Computed values

r2SCAN meta-GGA gives RhIr7BeHgAl6 (P4/nmm) a formation energy from the elements of -0.83 eV per atom.
r2SCAN meta-GGA predicts that rock-salt PbTe (Fm-3m, No. 225) has a bulk modulus B of 42 GPa. When PbTe (Fm-3m) is measured, the bulk modulus is 39.76 GPa (NaCl-type, 298 K, adiabatic).
r2SCAN meta-GGA predicts that the (11-1) surface of Zr6RuO (P-1) has a specific surface energy of 1.76 J m⁻².
r2SCAN meta-GGA predicts that TeO<sub>3</sub> (P6<sub>3</sub>/mmc, No. 194) has a formation energy from the elements of -0.93 eV per atom. In experiments on TeO3 (R-3c), the formation enthalpy is -348 kJ/mol, or -0.902 eV/atom (298 K).